compound; symmetry; system; method; result; lab value
PaF5; Cmcm; -; r2SCAN+rVV10; "ρ 6.55 g/cm³; ΔE vs. competing phases 95 meV/atom; cohesion energy 5.83 eV atom⁻¹"; PaF5 (tetragonal, I-42d): density 6.28 g/cm³
KThPt4; No. 191; -; r²SCAN; {100} Wulff area fraction 0.0 %; -
Ca2Sc3Ge4; No. 62; -; r²SCAN; B_0 72 GPa; -
ScTi8O6; No. 10; (1 0 2) facet; r²SCAN; specific surface energy 1.53 J m-2; -
Rb3GdHf2O4N2; C2/m; -; r²SCAN; "elastic shear modulus 59 GPa; Young's modulus 147 GPa"; -
K2CdZnP2; No. 59; (1 2 0) facet; r²SCAN; specific surface energy 0.47 J m-2; -
MnFe2Ni; P4/mmm; (111) surface; r²SCAN; work function φ 4.62 eV; -
CsRbS; No. 62; -; rev-vdW-DF2; formation enthalpy -1.13 eV atom⁻¹; -
Ta3Co2Au2; No. 139; (0 0 1) facet; r²SCAN; specific surface energy 1.11 J m-2; -
LiAl2PN4; No. 31; -; r2SCAN+rVV10; "ρ 3.12 g/cm³; cohesion energy 5.35 eV atom⁻¹"; -
CaNi2O4; No. 57; -; HSE; "theoretical min. direct gap 2.26 eV; ρ 5.23 g/cm³; ΔE vs. competing phases 68 meV/atom"; -
Zr8GeSi7; No. 8; -; r²SCAN; average energy of a set of vacancies 2.31 eV; -